Simulation summary

Within r2SCAN, an O atom (bonded to 1 In, 1 Ga and 2 Zn; 3.54 Å from the defect) at interstitial H (charge -1; as H on metal; nearest metals Ga at 1.6 Å, Zn at 1.8 Å, Zn at 2.9 Å, Zn at 3.2 Å and Zn at 3.3 Å) in amorphous InGaZnO4 (remark: not checked against measurements; a learned potential made the glass; the structure isn't a minimum in HSE06; usually not the lowest form at this charge; without the cell's charged background, about 0.2 eV higher per unit of positive charge; with the core hole its sign may differ) is found to have a ΔE$_{B}$(O 1s, initial state) with respect to the pristine-film O average of -0.09 eV and an O 1s binding energy shift without final-state effects, relative to the same atom in the absence of the defect of -0.11 eV. An O atom (bonded to 1 In, 1 Ga and 2 Zn; 3.90 Å from the defect) at an O vacancy (charge +2; the missing O was bonded to 2 In and 2 Zn; nearest metals Zn at 2.5 Å, Zn at 2.5 Å, In at 2.5 Å, In at 3.0 Å and Zn at 3.1 Å) in amorphous In-Ga-Zn oxide (In:Ga:Zn = 2:1:3) was studied in r2SCAN (remark: not checked against measurements; a learned potential made the glass; without the cell's charged background, about 0.2 eV higher per unit of positive charge; with the core hole its sign may differ), where its ΔE$_{B}$(O 1s, initial state) with respect to the pristine-film O average equals 0.65 eV and its O 1s binding energy shift without final-state effects, relative to the same atom in the absence of the defect equals 0.01 eV. An O atom (bonded to 1 Ga and 2 Zn; 3.01 Å from the defect) at interstitial H (charge -1; as a hydroxyl; nearest metals Ga at 2.3 Å, Zn at 2.5 Å, Zn at 2.8 Å, Zn at 2.9 Å and Zn at 3.0 Å) in amorphous Ga-Zn oxide (Ga:Zn = 1:1) was studied in r2SCAN (remark: not checked against measurements; a learned potential made the glass; metals trap two of the electrons, and in HSE06 such forms are almost never as stable as charge +1; includes a lasting rearrangement of the glass; without the cell's charged background, about 0.2 eV higher per unit of positive charge; with the core hole its sign may differ), where its ΔE$_{B}$(O 1s, initial state) with respect to the pristine-film O average equals -0.59 eV and its O 1s binding energy shift without final-state effects, relative to the same atom in the absence of the defect equals 0.01 eV. An O atom (bonded to 5 In; to 4 In without the defect; 2.83 Å from the defect) at an O vacancy (charge +2; the missing O was bonded to 4 In; nearest metals In at 2.1 Å, In at 2.2 Å, In at 2.3 Å, In at 2.7 Å and In at 3.5 Å) in In$_{2}$O$_{3}$ in the amorphous phase was studied in r2SCAN (remark: not checked against measurements; a learned potential made the glass; the structure isn't a minimum in HSE06; includes a lasting rearrangement of the glass; without the cell's charged background, about 0.2 eV higher per unit of positive charge; with the core hole its sign may differ), where its ΔE$_{B}$(O 1s, initial state) with respect to the pristine-film O average equals 0.60 eV and its O 1s binding energy shift without final-state effects, relative to the same atom in the absence of the defect equals 0.11 eV. An O atom (bonded to 3 In and 1 Ga; 3.16 Å from the defect) at an O vacancy holding one H (charge +1; as H on metal; the missing O was bonded to 1 In and 3 Ga; nearest metals Ga at 1.8 Å, In at 2.0 Å, Ga at 2.5 Å, Ga at 2.7 Å and Ga at 3.0 Å) in amorphous In-Ga mixed oxide with a molar In-to-Ga ratio of 1:1 was studied in r2SCAN (remark: not checked against measurements; a learned potential made the glass; without the cell's charged background, about 0.2 eV higher per unit of positive charge; with the core hole its sign may differ), where its ΔE$_{B}$(O 1s, initial state) with respect to the pristine-film O average equals 0.36 eV and its O 1s binding energy shift without final-state effects, relative to the same atom in the absence of the defect equals -0.08 eV. An O atom (bonded to 2 In and 2 Ga; 2.79 Å from the defect) at an O vacancy (charge 0; the missing O was bonded to 1 Ga and 3 Zn; nearest metals Ga at 1.4 Å, Zn at 1.7 Å, Zn at 2.0 Å, Zn at 2.2 Å and In at 2.9 Å) in amorphous indium gallium zinc oxide with an atomic ratio of In:Ga:Zn = 1:1:2 was studied in r2SCAN (remark: not checked against measurements; a learned potential made the glass; with the core hole its sign may differ), where its ΔE$_{B}$(O 1s, initial state) with respect to the pristine-film O average equals 0.36 eV and its O 1s binding energy shift without final-state effects, relative to the same atom in the absence of the defect equals -0.17 eV. Within r2SCAN, an O atom (bonded to 1 In, 1 Ga and 1 Zn; to 2 In, 1 Ga and 1 Zn without the defect; 2.71 Å from the defect) at interstitial H (charge -1; as a hydroxyl; nearest metals In at 2.7 Å, In at 2.8 Å, In at 2.9 Å, Ga at 2.9 Å and Ga at 2.9 Å) in amorphous In-Ga-Zn oxide (In:Ga:Zn = 2:1:1) (remark: not checked against measurements; a learned potential made the glass; metals trap two of the electrons, and in HSE06 such forms are almost never as stable as charge +1; includes a lasting rearrangement of the glass; without the cell's charged background, about 0.2 eV higher per unit of positive charge; with the core hole its sign may differ) is found to have a ΔE$_{B}$(O 1s, initial state) with respect to the pristine-film O average of -0.54 eV and an O 1s binding energy shift without final-state effects, relative to the same atom in the absence of the defect of -0.58 eV. Within r2SCAN, an O atom (bonded to 1 In and 3 Zn; 3.31 Å from the defect) at an O vacancy (charge 0; the missing O was bonded to 4 Zn; nearest metals Zn at 1.5 Å, Zn at 1.9 Å, Zn at 2.2 Å, Zn at 2.3 Å and Zn at 3.3 Å) in amorphous In-Zn mixed oxide with a molar In-to-Zn ratio of 1:3 (remark: not checked against measurements; a learned potential made the glass; includes a lasting rearrangement of the glass; with the core hole its sign may differ) is found to have a ΔE$_{B}$(O 1s, initial state) with respect to the pristine-film O average of 0.33 eV and an O 1s binding energy shift without final-state effects, relative to the same atom in the absence of the defect of 0.16 eV. An O atom (bonded to 1 In and 2 Ga; 2.30 Å from the defect) at an O vacancy (charge 0; the missing O was bonded to 1 In and 3 Ga; nearest metals Ga at 1.3 Å, In at 2.2 Å, Ga at 2.4 Å, Ga at 3.0 Å and In at 3.5 Å) in amorphous In-Ga mixed oxide with a molar In-to-Ga ratio of 1:5 was studied in r2SCAN (remark: not checked against measurements; a learned potential made the glass; with the core hole its sign may differ), where its ΔE$_{B}$(O 1s, initial state) with respect to the pristine-film O average equals -0.17 eV and its O 1s binding energy shift without final-state effects, relative to the same atom in the absence of the defect equals -0.10 eV. An O atom (bonded to 3 In and 1 Zn; 3.17 Å from the defect) at an O vacancy holding two H (charge +2; as one H on metal and a hydroxyl; the missing O was bonded to 3 In and 1 Zn; nearest metals In at 2.0 Å, In at 2.5 Å, In at 2.6 Å, Zn at 2.6 Å and In at 3.6 Å) in amorphous indium gallium zinc oxide with an atomic ratio of In:Ga:Zn = 5:1:3 was studied in r2SCAN (remark: not checked against measurements; a learned potential made the glass; without the cell's charged background, about 0.2 eV higher per unit of positive charge; with the core hole its sign may differ), where its ΔE$_{B}$(O 1s, initial state) with respect to the pristine-film O average equals 0.13 eV and its O 1s binding energy shift without final-state effects, relative to the same atom in the absence of the defect equals 0.25 eV. Within r2SCAN, an O atom (bonded to 3 Ga; 2.85 Å from the defect) at an O vacancy holding one H (charge +1; as H on metal; the missing O was bonded to 2 In and 2 Zn; nearest metals Zn at 1.8 Å, In at 2.2 Å, Zn at 2.6 Å, In at 3.1 Å and Ga at 3.1 Å) in amorphous indium gallium zinc oxide with an atomic ratio of In:Ga:Zn = 3:1:1 (remark: not checked against measurements; a learned potential made the glass; without the cell's charged background, about 0.2 eV higher per unit of positive charge; with the core hole its sign may differ) is found to have a ΔE$_{B}$(O 1s, initial state) with respect to the pristine-film O average of 0.72 eV and an O 1s binding energy shift without final-state effects, relative to the same atom in the absence of the defect of -0.02 eV. An O atom (bonded to 2 In and 1 Zn; 3.34 Å from the defect) at interstitial H (charge +1; as a hydroxyl; nearest metals In at 2.6 Å, Zn at 2.7 Å, In at 2.7 Å, In at 2.7 Å and In at 2.8 Å) in amorphous indium gallium zinc oxide with an atomic ratio of In:Ga:Zn = 2:1:2 was studied in r2SCAN (remark: not checked against measurements; a learned potential made the glass; without the cell's charged background, about 0.2 eV higher per unit of positive charge; with the core hole its sign may differ), where its ΔE$_{B}$(O 1s, initial state) with respect to the pristine-film O average equals -0.20 eV and its O 1s binding energy shift without final-state effects, relative to the same atom in the absence of the defect equals 0.04 eV. An O atom (bonded to 1 In, 1 Ga and 2 Zn; to 1 Ga and 2 Zn without the defect; 2.56 Å from the defect) at an O vacancy (charge +2; the missing O was bonded to 1 In, 1 Ga and 1 Zn; nearest metals Ga at 1.9 Å, In at 2.1 Å, Zn at 2.3 Å, Zn at 3.2 Å and Zn at 3.3 Å) in amorphous indium gallium zinc oxide with an atomic ratio of In:Ga:Zn = 1:1:4 was studied in r2SCAN (remark: not checked against measurements; a learned potential made the glass; includes a lasting rearrangement of the glass; without the cell's charged background, about 0.2 eV higher per unit of positive charge; with the core hole its sign may differ), where its ΔE$_{B}$(O 1s, initial state) with respect to the pristine-film O average equals 0.54 eV and its O 1s binding energy shift without final-state effects, relative to the same atom in the absence of the defect equals 0.30 eV.